MS-B86bl gives the (100) facet of NaNiO₂ in Pmmn (d_slab = 8.4 Å) a DOS near EF (about ±0.2 eV) of 0.363 states/eV per atom, a spin polarization near the Fermi level of -28.15 % and a maximum spin magnetic moment on a single atom of 1.546 μ_B.
DFT-PBEsol gives the (11-20) facet of RuIr₃ in R-3m (d_slab = 12.1 Å) a DOS near EF (about ±0.2 eV) of 1.221 states/eV per atom.